{"compound": "CHCHCHC(a) → CCHCHC(a) + H(a) on the Ru(10-11) facet", "method": "RPBE//rev-vdW-DF2", "activation barrier relative to the adsorbed reactant [eV]": 0.45}
{"compound": "CO2(a) → CO(a) + O(a) on the Ir(111) facet", "method": "RPBE//rev-vdW-DF2", "remark": "the reactant is unbound in this method, so this means little", "activation barrier relative to the adsorbed reactant [eV]": 0.99}